DFT results

compound	symmetry	system	functional	result
Y₁₂Ni₆Sn	Im3̄	-	vdW-DF2	density of states within about 0.4 eV of the Fermi level 0.840 states/eV per atom
rock-salt SnTe	-	Re on the Sn site, substituted fraction x = 1/16	LAK	largest spin moment on one atom 0.957 μB